When a Zn atom (with a share of the trapped electrons; neighbours O at 1.94, 2.14 and 2.19 Å; nearest metal In at 2.58 Å; 3.68 Å from the defect) at interstitial H (charge -1; as a hydroxyl; nearest metals Ga at 2.5 Å, Ga at 2.5 Å, Zn at 2.6 Å, Zn at 3.0 Å and In at 3.3 Å) in am-InGaZnO4 is calculated with HSE06 ΔSCF on r²SCAN geometries (remark: not checked against measurements; a learned potential made the glass; it may ionize in a larger cell; metals trap two of the electrons, and in HSE06 such forms are almost never as stable as charge +1; includes a lasting rearrangement of the glass; without the cell's charged background, about 0.2 eV higher per unit of positive charge), the Zn 2p binding energy relative to the average for zinc in the defect-free film is -0.53 eV.